Computed values

Crystal & Symmetry & Theory & Result & measured \\
\hline
monoclinic NaTl$_{4}$O$_{2}$I & C2/c, #15 & r2SCAN+rVV10 & cohesive energy 3.03 eV/atom & - \\
trigonal ordered Ni$_{2}$Al$_{2}$Sn$_{0.5}$Si$_{0.5}$ & P3m1, #156 & PBE & cohesive energy 4.54 eV/atom; states at Fermi level 0.26 per eV per atom & - \\
trigonal BaSr$_{2}$Bi$_{2}$ & P$\bar{3}$m1, #164 & r2SCAN & cohesive energy 3.18 eV/atom & - \\
Mg5Se4I2 & P-3m1 & r2SCAN+rVV10 & cohesive energy 3.45 eV/atom & - \\
tetragonal CoF$_{3}$ & I4$_{1}$/amd, #141 & r2SCAN+rVV10 & cohesive energy 4.04 eV/atom & CoF3 (R-3c): cohesive energy = 3.77 eV per atom (heats of formation) \\
orthorhombic Na$_{6}$CuPd$_{2}$O$_{6}$ & Immm, #71 & r2SCAN & cohesive energy 3.61 eV/atom & - \\
orthorhombic Mg(OH)$_{2}$ & Pmn2$_{1}$, #31 & r2SCAN+rVV10 & cohesive energy 4.28 eV/atom & Mg(OH)2 (P-3m1): cohesive energy = 2007 kJ/mol (standard enthalpy of atomisation) \\
cubic Mn$_{2}$CoRh & Fm$\bar{3}$m, #225 & r2SCAN & cohesive energy 4.38 eV/atom & - \\